First-principles data

ordered Na0.5Li0.5Ba2.5Ca0.5N in #38 by DFT-PBE (remark: doubtful: it includes the strain energy of another functional's geometry) => mixing enthalpy with respect to P-6m2 NaLiBa6N2 and P-6m2 NaLiCa6N2 9.862 meV atom⁻¹
ordered Na0.5Li0.5Ba0.5Ca2.5N in #38 by DFT-PBE (remark: doubtful: it includes the strain energy of another functional's geometry) => mixing enthalpy with respect to P-6m2 NaLiBa6N2 and P-6m2 NaLiCa6N2 13.71 meV atom⁻¹